DFT results

1. orthorhombic TaW₅ in Cmmm, (1 3 1) surface plane: r²SCAN surface energy γ 3.46 J/m^2